tetragonal BaLaBiCuO₅ (P4mm, No. 99) | r2SCAN+U | modulus of the Cu atomic spin moment with SO coupling: 0.59 μ_B